First-principles data

DFT-PBEsol gives In-site B in bixbyite diindium trioxide (#206) (C2-symmetric In site, charge +2, B relaxed off the site) a distance r(B–O) to the 4th nearest O (counting atoms neighbouring B or its site before relaxation) of 1.55 Å, a stretching constant k(B–O) for the 4th nearest O among atoms neighboring B or its starting site of 3.7 eV/Å², a distance r(B–O) to the 5th nearest O (counting atoms neighbouring B or its site before relaxation) of 2.49 Å, a stretching constant k(B–O) for the 5th nearest O among atoms neighboring B or its starting site of 1.5 eV/Å², a distance r(B–O) to the 6th nearest O (counting atoms neighbouring B or its site before relaxation) of 3.22 Å and a stretching constant k(B–O) for the 6th nearest O among atoms neighboring B or its starting site of -0.5 eV/Å².